With HSE, we obtain for Sn2Pb6Se5TeS2 (Pm, #6) (remark: doubtful: it includes the strain energy of another functional's geometry) a ΔE_mix vs. Pm Sn2Pb6Se5Te3 and Pm Sn2Pb6Se5S3 of 6.917 meV atom⁻¹.